Relaxed structures from a DFT study of these cases:
- H2 adsorbed on a disordered RuO2 layer on Ru(0001), with 3.8 OH per nm² (a model of ruthenium's native oxide), carrying the product of WF6 → WF5* + F* (with further changes of bonds)
- the reaction WF5* + H2 → WHF4* + HF on a disordered RuO2 layer on Ru(0001), with 3.8 OH per nm² (a model of ruthenium's native oxide), carrying the product of WF6 → WF5* + F* (with further changes of bonds)

They can include metastable forms and reference structures, such as a clean host or a free molecule. Learned potentials proposed many of the starting structures, and made any amorphous part.

A slab (F6H8O35Ru91W, net moment 0.9 μB), relaxed in r2SCAN+rVV10 with the first 25 atoms held:
141
Lattice="13.485 0 0 -6.7425 11.6784 0 0 0 27.5" pbc="T T F"
Ru 1.348 0.779 6
Ru 4.045 0.779 6
Ru 6.742 0.779 6
Ru 9.44 0.779 6
Ru 12.136 0.779 6
Ru 0 3.114 6
Ru 2.697 3.114 6
Ru 5.394 3.114 6
Ru 8.091 3.114 6
Ru 10.788 3.114 6
Ru -1.348 5.45 6
Ru 1.348 5.45 6
Ru 4.045 5.45 6
Ru 6.742 5.45 6
Ru 9.44 5.45 6
Ru -2.697 7.786 6
Ru 0 7.786 6
Ru 2.697 7.786 6
Ru 5.394 7.786 6
Ru 8.091 7.786 6
Ru -4.045 10.121 6
Ru -1.348 10.121 6
Ru 1.348 10.121 6
Ru 4.045 10.121 6
Ru 6.742 10.121 6
Ru 5.386 1.56 8.028
Ru 1.345 3.894 8.022
Ru 4.041 3.902 8.049
Ru 9.431 3.884 8.012
Ru -2.678 6.233 8.028
Ru -0.017 6.247 8.03
Ru 2.735 6.238 8.049
Ru -4.038 8.534 8.024
Ru 1.356 8.575 8.035
Ru 6.744 8.559 8.014
Ru -5.375 10.913 8.025
Ru -2.694 10.893 8.048
Ru 0.004 1.544 8.053
Ru 2.677 1.561 8.077
Ru 8.1 1.551 8.066
Ru 10.782 1.551 8.069
Ru -1.356 3.899 8.055
Ru 6.746 3.879 8.062
Ru 5.411 6.204 8.071
Ru 8.075 6.243 8.055
Ru -1.346 8.58 8.079
Ru 4.073 8.588 8.063
Ru -0.02 10.884 8.075
Ru 2.706 10.892 8.102
Ru 5.387 10.919 8.059
Ru 9.444 5.434 10.032
Ru 1.354 5.518 10.016
Ru 6.701 0.757 10.113
Ru 4.054 0.859 10.129
Ru 5.383 3.078 10.116
Ru 8.101 3.064 10.114
Ru 10.745 3.105 10.055
Ru -0.023 3.194 10.064
Ru 2.623 3.162 10.142
Ru 6.785 5.366 10.147
Ru 5.435 7.69 10.135
Ru -2.676 7.782 10.13
Ru 0.009 7.797 10.117
Ru 2.791 7.784 10.107
Ru 8.182 7.803 10.132
Ru -4.055 10.111 10.063
Ru 6.8 10.253 10.057
Ru 1.302 0.815 10.183
Ru 12.163 0.824 10.177
Ru 9.439 0.863 10.19
Ru -1.289 5.436 10.161
Ru 4.109 5.443 10.157
Ru 1.245 10.032 10.164
Ru -1.348 10.097 10.243
Ru 4.244 10.041 10.257
O 2.648 10.787 11.337
O -0.551 4.242 11.754
O 9.548 5.202 11.95
O 6.716 0.61 12.049
O 4.026 1.193 12.046
O 8.931 2.282 11.963
O 1.278 6.013 11.987
O 5.712 7.346 12.025
O 2.273 3.394 12.116
O 8.489 7.763 12.121
O 3.084 7.865 12.078
O -2.39 10.207 12.07
O 1.151 1.005 12.168
O 11.809 1.133 12.192
Ru 6.779 8.919 12.24
O 5 9.909 12.219
Ru -4.026 11.48 12.213
O 6.957 4.813 12.297
Ru 4.146 3.175 12.375
O 4.225 5.198 12.412
Ru 6.396 11.345 12.372
Ru 6.909 2.514 12.478
Ru -0.132 7.453 12.632
Ru 1.861 9.304 12.632
Ru -2.118 5.587 12.685
Ru -2.882 8.261 12.669
Ru -0.497 10.492 12.826
O -5.496 10.293 12.867
Ru 0.895 4.497 13.146
Ru 8.299 5.964 13.238
O 11.048 3.798 13.344
Ru 2.742 6.363 13.26
Ru 5.84 5.975 13.484
O 5.393 2.742 13.579
O -1.201 8.709 13.558
O -3.318 6.695 13.749
Ru 12.044 2.131 13.818
Ru 9.371 2.903 13.793
O -0.476 5.835 13.751
O 1.412 7.77 13.801
O 1.123 10.549 13.802
O 0.119 3 14.037
H 7.854 0.872 14.184
O 12.732 0.301 14.313
O 7.721 1.838 14.251
O 8.516 4.415 14.346
O 7.15 7.116 14.289
O 4.323 6.942 14.427
O -1.474 11.246 14.443
F 2.758 0.331 14.496
O 2.323 4.824 14.587
F -3.458 9.536 14.796
O 10.566 2.035 14.929
H -0.103 0.326 15.046
H 6.483 4.183 15.034
O 5.757 4.826 14.991
H 4.284 6.586 15.327
H 1.92 5.122 15.414
H 6.265 9.106 15.441
H 5.815 9.699 15.394
W -2.738 11.082 15.641
F 4.312 0.989 16.516
F 0.495 0.694 16.599
H 1.226 0.112 16.773
F -1.803 10.068 16.845
F -4.288 10.874 16.803

A slab (F6H8O35Ru91W, net moment 0.9 μB), relaxed in r2SCAN+rVV10 with the first 25 atoms held:
141
Lattice="13.485 0 0 -6.7425 11.6784 0 0 0 27.5" pbc="T T F"
Ru 1.348 0.779 6
Ru 4.045 0.779 6
Ru 6.742 0.779 6
Ru 9.44 0.779 6
Ru 12.136 0.779 6
Ru 0 3.114 6
Ru 2.697 3.114 6
Ru 5.394 3.114 6
Ru 8.091 3.114 6
Ru 10.788 3.114 6
Ru -1.348 5.45 6
Ru 1.348 5.45 6
Ru 4.045 5.45 6
Ru 6.742 5.45 6
Ru 9.44 5.45 6
Ru -2.697 7.786 6
Ru 0 7.786 6
Ru 2.697 7.786 6
Ru 5.394 7.786 6
Ru 8.091 7.786 6
Ru -4.045 10.121 6
Ru -1.348 10.121 6
Ru 1.348 10.121 6
Ru 4.045 10.121 6
Ru 6.742 10.121 6
Ru 5.386 1.56 8.028
Ru 1.345 3.894 8.022
Ru 4.041 3.902 8.049
Ru 9.431 3.885 8.012
Ru -2.678 6.233 8.029
Ru -0.017 6.247 8.03
Ru 2.735 6.238 8.048
Ru -4.038 8.535 8.024
Ru 1.356 8.575 8.034
Ru 6.744 8.558 8.014
Ru -5.375 10.914 8.025
Ru -2.694 10.893 8.047
Ru 0.005 1.543 8.053
Ru 2.676 1.56 8.078
Ru 8.1 1.551 8.067
Ru 10.782 1.551 8.069
Ru -1.356 3.899 8.055
Ru 6.747 3.879 8.062
Ru 5.411 6.204 8.071
Ru 8.075 6.242 8.055
Ru -1.346 8.581 8.078
Ru 4.073 8.588 8.062
Ru -0.02 10.884 8.075
Ru 2.706 10.892 8.102
Ru 5.386 10.919 8.059
Ru 9.443 5.434 10.034
Ru 1.353 5.518 10.016
Ru 6.702 0.757 10.113
Ru 4.054 0.86 10.13
Ru 5.382 3.079 10.116
Ru 8.102 3.065 10.115
Ru 10.745 3.105 10.055
Ru -0.023 3.194 10.065
Ru 2.623 3.162 10.141
Ru 6.784 5.366 10.147
Ru 5.434 7.69 10.133
Ru -2.676 7.782 10.129
Ru 0.008 7.797 10.116
Ru 2.791 7.784 10.107
Ru 8.183 7.803 10.13
Ru -4.055 10.111 10.063
Ru 6.8 10.253 10.056
Ru 1.301 0.815 10.187
Ru 12.162 0.824 10.177
Ru 9.438 0.863 10.19
Ru -1.289 5.436 10.162
Ru 4.109 5.443 10.156
Ru 1.245 10.032 10.163
Ru -1.348 10.097 10.242
Ru 4.244 10.041 10.256
O 2.648 10.787 11.336
O -0.554 4.241 11.755
O 6.716 0.614 12.049
O 4.027 1.195 12.046
O 8.929 2.285 11.964
O 9.545 5.201 11.954
O 1.276 6.011 11.987
O 5.71 7.347 12.023
O 2.273 3.393 12.116
O 8.493 7.765 12.119
O 3.082 7.866 12.078
O -2.388 10.208 12.07
O 1.153 1.005 12.172
O 11.81 1.131 12.192
Ru 6.781 8.918 12.236
O 5.003 9.908 12.217
Ru -4.025 11.48 12.215
O 6.955 4.818 12.298
Ru 4.146 3.177 12.376
O 4.224 5.2 12.412
Ru 6.398 11.344 12.37
Ru 6.909 2.518 12.48
Ru -0.133 7.451 12.631
Ru 1.86 9.305 12.629
Ru -2.12 5.585 12.688
Ru -2.878 8.262 12.669
Ru -0.495 10.495 12.824
O -5.497 10.291 12.869
Ru 0.893 4.495 13.147
Ru 8.296 5.971 13.239
Ru 2.741 6.362 13.26
O 11.048 3.796 13.352
Ru 5.838 5.981 13.484
O 5.392 2.745 13.581
O -1.198 8.711 13.559
O -3.318 6.698 13.749
Ru 12.04 2.123 13.822
Ru 9.369 2.907 13.795
O -0.477 5.834 13.752
O 1.409 7.772 13.8
O 1.124 10.55 13.801
O 0.118 2.992 14.031
H 7.852 0.875 14.185
O 12.722 0.285 14.314
O 7.719 1.841 14.252
O 8.515 4.421 14.346
O 7.141 7.133 14.28
O 4.32 6.947 14.429
O -1.465 11.252 14.442
F 2.766 0.332 14.494
O 2.324 4.823 14.583
F -3.446 9.544 14.813
O 10.559 2.028 14.928
H -0.116 0.31 15.049
H 6.48 4.188 15.034
O 5.756 4.834 14.993
H 4.279 6.586 15.327
H 1.926 5.138 15.407
W -2.725 11.095 15.644
H 1.22 6.999 16.229
F 4.327 1.011 16.504
F 0.495 0.699 16.595
H 1.236 0.131 16.774
F -4.27 10.902 16.814
H 1.331 6.652 16.88
F -1.784 10.091 16.854

A slab (F6H6O35Ru91W, net moment 0.8 μB), relaxed in r2SCAN+rVV10 with the first 25 atoms held:
139
Lattice="13.485 0 0 -6.7425 11.6784 0 0 0 27.5" pbc="T T F"
Ru 1.348 0.779 6
Ru 4.045 0.779 6
Ru 6.742 0.779 6
Ru 9.44 0.779 6
Ru 12.136 0.779 6
Ru 0 3.114 6
Ru 2.697 3.114 6
Ru 5.394 3.114 6
Ru 8.091 3.114 6
Ru 10.788 3.114 6
Ru -1.348 5.45 6
Ru 1.348 5.45 6
Ru 4.045 5.45 6
Ru 6.742 5.45 6
Ru 9.44 5.45 6
Ru -2.697 7.786 6
Ru 0 7.786 6
Ru 2.697 7.786 6
Ru 5.394 7.786 6
Ru 8.091 7.786 6
Ru -4.045 10.121 6
Ru -1.348 10.121 6
Ru 1.348 10.121 6
Ru 4.045 10.121 6
Ru 6.742 10.121 6
Ru 5.385 1.56 8.028
Ru 1.345 3.894 8.023
Ru 4.041 3.902 8.049
Ru 9.431 3.885 8.012
Ru -2.678 6.233 8.029
Ru -0.017 6.248 8.03
Ru 2.735 6.238 8.049
Ru -4.037 8.534 8.024
Ru 1.356 8.575 8.035
Ru 6.744 8.559 8.013
Ru -5.375 10.914 8.026
Ru -2.694 10.893 8.048
Ru 0.005 1.544 8.053
Ru 2.676 1.561 8.078
Ru 8.1 1.551 8.067
Ru 10.782 1.551 8.068
Ru -1.356 3.899 8.055
Ru 6.746 3.879 8.063
Ru 5.411 6.204 8.071
Ru 8.075 6.242 8.055
Ru -1.346 8.581 8.079
Ru 4.073 8.589 8.062
Ru -0.02 10.884 8.075
Ru 2.706 10.892 8.101
Ru 5.386 10.919 8.059
Ru 9.443 5.434 10.034
Ru 1.353 5.518 10.017
Ru 6.702 0.758 10.113
Ru 4.053 0.86 10.13
Ru 5.382 3.079 10.116
Ru 8.102 3.065 10.114
Ru 10.745 3.106 10.055
Ru -0.022 3.194 10.065
Ru 2.623 3.162 10.142
Ru 6.784 5.366 10.147
Ru 5.434 7.69 10.132
Ru -2.676 7.782 10.13
Ru 0.009 7.798 10.118
Ru 2.79 7.784 10.106
Ru 8.182 7.803 10.129
Ru -4.055 10.11 10.064
Ru 6.799 10.253 10.056
Ru 1.301 0.814 10.185
Ru 12.162 0.824 10.176
Ru 9.439 0.863 10.19
Ru -1.29 5.436 10.161
Ru 4.109 5.443 10.156
Ru 1.245 10.033 10.163
Ru -1.348 10.098 10.243
Ru 4.244 10.041 10.256
O 2.648 10.787 11.336
O -0.551 4.24 11.754
O 6.718 0.615 12.049
O 4.026 1.194 12.046
O 8.93 2.288 11.966
O 9.545 5.203 11.954
O 1.276 6.012 11.988
O 5.709 7.347 12.021
O 2.272 3.393 12.116
O 8.491 7.765 12.118
O 3.082 7.866 12.077
O -2.388 10.212 12.072
O 1.15 1.003 12.171
O 11.809 1.132 12.191
Ru 6.78 8.918 12.237
O 5.002 9.907 12.217
Ru -4.026 11.479 12.215
O 6.955 4.818 12.299
Ru 4.145 3.177 12.376
O 4.224 5.2 12.413
Ru 6.396 11.344 12.372
Ru 6.909 2.519 12.479
Ru -0.133 7.454 12.633
Ru 1.861 9.305 12.631
Ru -2.12 5.589 12.688
Ru -2.88 8.265 12.666
Ru -0.495 10.498 12.825
O -5.497 10.291 12.871
Ru 0.892 4.496 13.146
Ru 8.296 5.972 13.239
O 11.05 3.798 13.348
Ru 2.741 6.364 13.26
Ru 5.838 5.981 13.483
O 5.392 2.747 13.581
O -1.201 8.715 13.557
O -3.319 6.702 13.748
Ru 12.04 2.123 13.822
Ru 9.371 2.91 13.795
O -0.477 5.835 13.752
O 1.411 7.772 13.801
O 1.124 10.551 13.801
O 0.115 2.994 14.034
H 7.852 0.88 14.19
O 12.713 0.284 14.312
O 7.719 1.847 14.254
O 8.518 4.424 14.347
O 7.14 7.134 14.279
O 4.321 6.949 14.428
O -1.461 11.267 14.438
F 2.761 0.34 14.487
O 2.318 4.831 14.59
O 10.562 2.036 14.932
F -3.43 9.564 14.856
H 6.472 4.184 15.034
O 5.755 4.836 14.994
H -0.14 0.293 15.062
H 4.283 6.584 15.324
H 1.912 5.135 15.414
W -2.716 11.134 15.649
F 4.324 1.078 16.461
F 0.444 0.636 16.618
H 1.217 0.107 16.787
F -4.25 10.953 16.836
F -1.761 10.178 16.885

A slab (F6H6O35Ru91W, net moment 0.9 μB), relaxed in r2SCAN+rVV10 with the first 25 atoms held:
139
Lattice="13.485 0 0 -6.7425 11.6784 0 0 0 27.5" pbc="T T F"
Ru 1.348 0.779 6
Ru 4.045 0.779 6
Ru 6.742 0.779 6
Ru 9.44 0.779 6
Ru 12.136 0.779 6
Ru 0 3.114 6
Ru 2.697 3.114 6
Ru 5.394 3.114 6
Ru 8.091 3.114 6
Ru 10.788 3.114 6
Ru -1.348 5.45 6
Ru 1.348 5.45 6
Ru 4.045 5.45 6
Ru 6.742 5.45 6
Ru 9.44 5.45 6
Ru -2.697 7.786 6
Ru 0 7.786 6
Ru 2.697 7.786 6
Ru 5.394 7.786 6
Ru 8.091 7.786 6
Ru -4.045 10.121 6
Ru -1.348 10.121 6
Ru 1.348 10.121 6
Ru 4.045 10.121 6
Ru 6.742 10.121 6
Ru 5.385 1.56 8.028
Ru 1.345 3.894 8.022
Ru 4.041 3.902 8.048
Ru 9.431 3.885 8.012
Ru -2.678 6.233 8.029
Ru -0.017 6.248 8.031
Ru 2.735 6.238 8.049
Ru -4.038 8.535 8.023
Ru 1.356 8.575 8.035
Ru 6.744 8.558 8.013
Ru -5.374 10.914 8.026
Ru -2.694 10.893 8.048
Ru 0.005 1.543 8.054
Ru 2.676 1.56 8.078
Ru 8.101 1.551 8.066
Ru 10.783 1.551 8.068
Ru -1.356 3.899 8.055
Ru 6.747 3.88 8.063
Ru 5.411 6.204 8.071
Ru 8.075 6.242 8.055
Ru -1.346 8.58 8.079
Ru 4.073 8.588 8.062
Ru -0.019 10.884 8.075
Ru 2.706 10.892 8.101
Ru 5.386 10.919 8.059
Ru 9.444 5.434 10.034
Ru 1.353 5.518 10.017
Ru 6.702 0.757 10.112
Ru 4.054 0.86 10.129
Ru 5.383 3.078 10.116
Ru 8.102 3.065 10.114
Ru 10.745 3.105 10.055
Ru -0.022 3.194 10.065
Ru 2.623 3.162 10.141
Ru 6.785 5.367 10.147
Ru 5.435 7.691 10.132
Ru -2.678 7.784 10.129
Ru 0.009 7.797 10.118
Ru 2.79 7.783 10.107
Ru 8.182 7.803 10.129
Ru -4.054 10.11 10.065
Ru 6.8 10.253 10.056
Ru 1.301 0.816 10.186
Ru 12.163 0.824 10.179
Ru 9.439 0.863 10.189
Ru -1.289 5.435 10.162
Ru 4.109 5.444 10.156
Ru 1.245 10.032 10.164
Ru -1.347 10.097 10.242
Ru 4.245 10.04 10.256
O 2.65 10.787 11.335
O -0.555 4.242 11.755
O 6.718 0.614 12.048
O 4.028 1.196 12.044
O 8.931 2.288 11.964
O 9.546 5.204 11.954
O 1.277 6.011 11.988
O 5.71 7.348 12.022
O 2.274 3.394 12.115
O 8.492 7.766 12.118
O 3.084 7.863 12.078
O -2.389 10.211 12.07
O 1.153 1.007 12.171
O 11.808 1.129 12.194
Ru 6.78 8.92 12.238
O 5.001 9.907 12.217
Ru -4.025 11.482 12.214
O 6.956 4.818 12.297
Ru 4.146 3.176 12.375
O 4.224 5.2 12.412
Ru 6.397 11.345 12.37
Ru 6.909 2.518 12.479
Ru -0.131 7.452 12.634
Ru 1.863 9.304 12.63
Ru -2.12 5.588 12.69
Ru -2.882 8.265 12.666
Ru -0.494 10.495 12.822
O -5.497 10.293 12.869
Ru 0.892 4.494 13.146
Ru 8.296 5.972 13.238
Ru 2.742 6.362 13.261
O 11.049 3.799 13.356
Ru 5.839 5.98 13.482
O 5.394 2.748 13.581
O -1.202 8.713 13.554
O -3.319 6.704 13.749
Ru 12.039 2.123 13.823
Ru 9.37 2.908 13.797
O -0.476 5.834 13.753
O 1.412 7.771 13.801
O 1.126 10.55 13.799
O 0.117 2.991 14.029
H 7.853 0.876 14.185
O 12.727 0.288 14.318
O 7.719 1.843 14.252
O 8.515 4.423 14.345
O 7.14 7.134 14.278
O 4.322 6.946 14.428
O -1.458 11.261 14.438
F 2.773 0.347 14.48
O 2.323 4.82 14.586
F -3.441 9.566 14.849
O 10.561 2.028 14.931
H -0.095 0.333 15.037
H 6.487 4.191 15.034
O 5.76 4.834 14.992
H 4.286 6.584 15.326
H 1.922 5.114 15.415
W -2.715 11.13 15.646
F 4.342 1.066 16.466
F 0.535 0.801 16.564
H 1.267 0.227 16.762
F -4.258 10.972 16.824
F -1.775 10.148 16.873

A slab (F5H7O35Ru91W, net moment 1 μB), relaxed in r2SCAN+rVV10 with the first 25 atoms held:
139
Lattice="13.485 0 0 -6.7425 11.6784 0 0 0 27.5" pbc="T T F"
Ru 1.348 0.779 6
Ru 4.045 0.779 6
Ru 6.742 0.779 6
Ru 9.44 0.779 6
Ru 12.136 0.779 6
Ru 0 3.114 6
Ru 2.697 3.114 6
Ru 5.394 3.114 6
Ru 8.091 3.114 6
Ru 10.788 3.114 6
Ru -1.348 5.45 6
Ru 1.348 5.45 6
Ru 4.045 5.45 6
Ru 6.742 5.45 6
Ru 9.44 5.45 6
Ru -2.697 7.786 6
Ru 0 7.786 6
Ru 2.697 7.786 6
Ru 5.394 7.786 6
Ru 8.091 7.786 6
Ru -4.045 10.121 6
Ru -1.348 10.121 6
Ru 1.348 10.121 6
Ru 4.045 10.121 6
Ru 6.742 10.121 6
Ru 5.38 1.559 8.029
Ru 1.346 3.895 8.026
Ru 9.434 3.887 8.006
Ru -2.678 6.233 8.026
Ru -0.017 6.246 8.035
Ru -4.04 8.537 8.021
Ru 1.353 8.572 8.039
Ru 6.741 8.559 8.01
Ru -5.374 10.916 8.025
Ru -2.693 10.895 8.049
Ru 0.008 1.543 8.059
Ru 2.676 1.561 8.088
Ru 8.103 1.551 8.059
Ru 10.785 1.553 8.067
Ru -1.355 3.898 8.058
Ru 4.04 3.899 8.051
Ru 6.745 3.88 8.062
Ru 2.734 6.236 8.052
Ru 5.41 6.203 8.069
Ru 8.075 6.242 8.052
Ru -1.346 8.582 8.078
Ru 4.071 8.588 8.061
Ru -0.019 10.88 8.072
Ru 2.704 10.891 8.1
Ru 5.385 10.922 8.056
Ru 9.449 5.436 10.031
Ru 1.351 5.523 10.025
Ru 6.796 10.257 10.048
Ru 6.713 0.756 10.098
Ru 4.052 0.859 10.144
Ru 5.391 3.077 10.121
Ru 8.093 3.067 10.101
Ru 10.736 3.105 10.057
Ru -0.022 3.196 10.071
Ru 6.786 5.37 10.144
Ru 5.427 7.689 10.131
Ru -2.686 7.793 10.112
Ru -0.002 7.796 10.123
Ru 2.789 7.784 10.106
Ru 8.178 7.801 10.12
Ru -4.055 10.106 10.061
Ru 1.308 0.81 10.21
Ru 12.166 0.827 10.184
Ru 9.444 0.865 10.184
Ru 2.621 3.161 10.16
Ru -1.292 5.437 10.165
Ru 4.109 5.442 10.16
Ru 1.245 10.03 10.163
Ru 4.242 10.043 10.25
Ru -1.345 10.099 10.25
O 2.647 10.792 11.333
O -0.546 4.263 11.762
O 6.795 0.619 12.023
O 9.007 2.307 11.952
O 9.573 5.213 11.954
O 1.263 6.047 11.998
O 5.695 7.337 12.021
O 4.035 1.187 12.061
O 2.258 3.405 12.122
O 8.492 7.767 12.103
O 3.081 7.879 12.077
O -2.36 10.22 12.08
O 1.175 0.987 12.201
O 11.826 1.143 12.199
Ru 6.76 8.911 12.213
O 4.989 9.907 12.208
Ru -4.013 11.451 12.238
O 6.975 4.826 12.282
Ru 6.97 2.53 12.441
Ru 4.129 3.179 12.372
O 4.217 5.205 12.414
Ru 6.396 11.343 12.358
Ru -2.851 8.274 12.643
Ru 1.871 9.323 12.641
Ru -2.1 5.611 12.703
Ru -0.14 7.497 12.671
O -5.521 10.263 12.832
Ru -0.479 10.522 12.843
Ru 0.896 4.525 13.157
Ru 8.309 5.983 13.228
Ru 2.739 6.382 13.264
O 11.084 3.823 13.381
O 5.462 2.782 13.51
Ru 5.846 5.974 13.477
O -1.221 8.764 13.603
O -3.319 6.735 13.742
Ru 12.068 2.132 13.832
Ru 9.41 2.924 13.796
O -0.467 5.864 13.779
O 1.425 7.797 13.82
O 1.137 10.562 13.823
O 0.138 3.009 14.044
H 7.896 0.889 14.17
O 7.759 1.855 14.23
O 12.741 0.285 14.309
O 8.539 4.433 14.339
O 7.143 7.134 14.27
O -1.328 11.617 14.326
O 4.332 6.938 14.428
F -3.863 11.283 14.445
O 2.306 4.87 14.611
F 3.303 1.947 14.772
O 10.589 2.041 14.941
H -0.078 0.286 15.028
H 6.546 4.216 15.03
O 5.788 4.822 14.988
H 4.293 6.573 15.324
H 1.882 5.193 15.419
W 4.288 0.526 15.52
H -2.564 10.626 16.123
F 0.519 0.629 16.593
F 5.518 1.143 16.715
H 1.454 0.666 16.763
F 2.977 0.711 16.951
